Calculated properties

[PBEsol] NiAs-type NiBi (P63/mmc), -1% uniaxial strain along [0001]: density of states within about 0.2 eV of the Fermi level = 0.634 states/eV per atom, mean Fermi velocity = 6.312 10⁵ m/s, energy relative to the unstrained cell = 0.540 meV/atom, uniaxial stress, positive in tension = -1.004 GPa
[rev-vdW-DF2] WHfS2Te2 (P-6m2): density = 8.060 g/cm³, mean distance to the nearest neighbour = 2.651 Å, lattice constant a = 3.521 Å, lattice constant c = 13.08 Å, mean distance from the Hf site to its 6 nearest neighbours = 2.566 Å
[r2SCAN] ordered Ge0.5Si2.5N4 (R-3m, rhombohedral): volume = 8.6 Å³/atom
[PBE0@PBE] orthorhombic PbF2, under biaxial strain of +3.6% in the (001) plane, other dimensions fixed: theoretical band gap = 6.41 eV; vs experimental value: unstrained PbF2 (phase not stated): band gap = 5.8 eV (300 K)
[PBEsol] Al3P2As (P3m1, trigonal): hole mass (harmonic mean over directions) = 0.307 m_e, shear modulus (Hill average) = 43.60 GPa, Young's modulus (Hill average) = 111.0 GPa, elastic constant C11 = 148.5 GPa, elastic constant C12 = 52.96 GPa
[PBE] rhombohedral perovskite NbKO3: theoretical smallest direct gap = 3.370 eV
[PBEsol] RhNb (P4/mmm, tetragonal): elastic constant C13 = 183.4 GPa, elastic constant C33 = 409.3 GPa, elastic constant C44 = 119.8 GPa, Poisson's ratio (Hill average) = 0.339, longitudinal speed of sound in a polycrystal = 5.852 km/s, transverse speed of sound in a polycrystal = 2.889 km/s
[rev-vdW-DF2] Hf4S5SeTe2 (P3m1, trigonal): energy of formation = -1.26 eV/atom
[r2SCAN] cubic perovskite SnPbO3: density = 9.136 g/cm³, mean distance to the nearest neighbour = 2.209 Å, lattice constant a = 4.081 Å, mean distance from the Pb site to its 12 nearest neighbours = 2.886 Å; vs experimental value: SnPbO3 (phase not stated): density = 8.1 g/cm³
[AM05] Mo5Ta3 (Pmmm, orthorhombic): density of states within about 0.2 eV of the Fermi level = 0.536 states/eV per atom
[PBE] Cu3BiS3 (P212121), -1.2% biaxial strain in the (100) plane: mean electron mass = 0.56 m_e
[RPBE] CsPbI2Br perovskite (P4/mmm) (remark: doubtful: it includes the strain energy of another functional's geometry): energy of formation = -1.15 eV/atom